First-principles data

Compound & Space group & Case & Theory & Remark & Result \\
\hline
α-cristobalite SiO2(101) with 4.9 single silanols per nm² & - & loss peak (mostly the O-H stretch of weakly hydrogen-bonded OH bonded to Si; the lower in wavenumber of 2 such) in the infrared difference spectrum (after less before, reacting groups only, field normal to the surface, 20 cm-1 line width) of the step O-H* + HfCp2Me2 → O-Hf(C5H5)2Me* + CH4, 1.6 nm² cell & r²SCAN+rVV10 & such values missed their lab check in r2SCAN+rVV10; the product may have lower forms & harmonic wavenumber 3696 cm-1 \\
GaAs & - & nearest-neighbor Mg$_\text{Ga}$–Li$_\text{i}$ pair, charge 0, C2v symmetry, local vibrational mode: the 2nd highest of 6 & RPBE at r²SCAN's lattice & - & harmonic wavenumber (64-site cell, one k-point) 375 cm-1 \\
sapphire (Al$_2$O$_3$) & - & nearest-neighbor Ga$_\text{Al}$–N$_\text{O}$ pair, charge -1, C1 symmetry, local vibrational mode: the only one & RPBE at r²SCAN's lattice & its lab check passed, but had no case like this & harmonic wavenumber 940 cm-1 \\
baddeleyite-type HfO$_2$ & - & nearest-neighbor C$_\text{O}$–La$_\text{Hf}$ pair, charge 0, at a 4-fold site of O, C1 symmetry, local vibrational mode: the highest of 2, mainly a stretch of O-C & HSE06 at r²SCAN's lattice & its lab check passed, but had no case like this & harmonic wavenumber 1078 cm-1 \\
zinc-blende InP & F-43m & interstitial O, charge 0, C1 but nearly Cs symmetry, local vibrational mode: the 2nd highest of 5 found about its light atoms & PBEsol at r²SCAN's lattice & the defect has a further local mode, which wasn't calculated & harmonic wavenumber (64-site cell, one k-point) 392 cm-1 \\
GaN & - & nearest-neighbor Al$_\text{Ga}$–Be$_\text{i}$ pair, charge +2, Cs symmetry, local vibrational mode: the highest of 10 found about its light atoms & RPBE at r²SCAN's lattice & further local modes may be missing & harmonic wavenumber 854 cm-1 \\
zinc-blende GaP & F-43m & Mg on Ga's site next to O on P's site, charge -2, Cs symmetry, local vibrational mode: the highest of 4 & HSE06 at r²SCAN's lattice & - & harmonic wavenumber (64-site cell, one k-point) 561 cm-1 \\
bare Mo(110) & - & band of the symmetric Mo-C stretch of CH bonded to two C and two Mo (mixed with the Mo-C stretch of CH bonded to two C and Mo; skeletal bend at CH bonded to two C and two Mo; one mode per cell) at the reacting site after the step RuCp2 → Ru(C5H5)* + C5H5*, 1.1 nm² cell & r²SCAN+rVV10 & such values missed their lab check in r2SCAN+rVV10; the product may have lower forms & harmonic wavenumber 354 cm-1; harmonic wavenumber with D in place of H 346 cm-1 \\
bare W(110) & - & band of the C-H stretch of CH bonded to two C and two W (mixed with the C-H stretch of CH bonded to two C and W; 2 modes per cell) at the reacting site after the step RuCp2 → Ru(C5H5)* + C5H5*, 1.1 nm² cell & GGA-PBEsol & such values missed their lab check in r2SCAN+rVV10; the product may have lower forms & harmonic wavenumber (intensity-weighted mean) 3072 cm-1 \\
Si(100)-(2×1) with the dangling bond of each dimer atom saturated by H & - & band of the antisymmetric C-H stretch of CH3 bonded to N (mixed with the antisymmetric C-H stretch of CH3 bonded to C; the higher in wavenumber of 2 such; 2 modes per cell) at the reacting site after the step Si-H* + Mo(NtBu)2(NMe2)2 → Si-Mo(NtBu)2(NMe2)* + HNMe2, A$_{cell}$ = 1.2 nm² & r²SCAN+rVV10 & the product may have lower forms & harmonic wavenumber (intensity-weighted mean) 3109 cm-1; anharmonic wavenumber (Morse estimate) 2978 cm-1; harmonic wavenumber with D in place of H 2302 cm-1 \\
β-phase Si$_3$N$_4$ (0001) surface with areal densities of 6.0 NH$_2$/nm² and 6.0 NH/nm² & - & band of the free N-H stretch of hydrogen-bonded NH2 bonded to Hf and Si (the higher in wavenumber of 2 such; one mode per cell) at the reacting site after the step N-HfCl(NH2)2* + NH3 → N-Hf(NH2)3* + HCl (earlier: HfCl4 binds at N-H and loses Cl as HCl, then NH3 replaces the grafted group's Cl with NH2, releasing HCl (twice)), A$_{cell}$ = 1.5 nm² & r²SCAN+rVV10 & such values missed their lab check in r2SCAN+rVV10; the product may have lower forms & harmonic wavenumber 3558 cm-1; harmonic wavenumber with D in place of H 2613 cm-1 \\
4H-SiC & P6$_3$mc, #186 & nearest-neighbor Mg$_\text{Si}$–Si$_\text{C}$ pair, 4H polytype, charge +3, Cs symmetry, local vibrational mode: the highest of 4, mainly a stretch of C-Si, in a phonon gap & HSE06 at r²SCAN's lattice & its lab check passed, but had no case like this & harmonic wavenumber 701 cm-1 \\
AlN & - & nearest-neighbor Zr$_\text{Al}$–N$_\text{i}$ pair, charge -2, Cs symmetry, local vibrational mode: the highest of 3 & PBEsol at r²SCAN's lattice & - & harmonic wavenumber (72-site cell, one k-point) 1043 cm-1 \\
C-type Sc$_2$O$_3$ & - & nearest-neighbor N$_\text{O}$–N$_\text{O}$ pair, charge +1, C2 symmetry, local vibrational mode: the only one, mainly a stretch of N-N & HSE06 at r²SCAN's lattice & its lab check passed, but had no case like this & harmonic wavenumber 1167 cm-1 \\
2H-WSe$_2$ & P6$_3$/mmc, #194 & nearest-neighbor Cl$_\text{Se}$–N$_\text{Se}$ pair, 2H polytype, at the measured lattice, charge 0, C3v symmetry, local vibrational mode: the 2nd highest of 3 & RPBE & - & harmonic wavenumber 555 cm-1 \\
α-SnO & - & nearest-neighbor N$_\text{O}$–Va$_\text{O}$ pair, charge +1, C1 symmetry, local vibrational mode: the only one & HSE06 at r²SCAN's lattice & its lab check passed, but had no case like this & harmonic wavenumber 596 cm-1 \\